Calculations on the (110) surface of SrGa2O4 (Pnma) with DFT-r2SCAN yield a surface formation energy of 1.10 J m-2. With DFT-HSE06, we obtain for Tl2Te3O7 (P-1, triclinic) a calculated energy gap of 3.86 eV.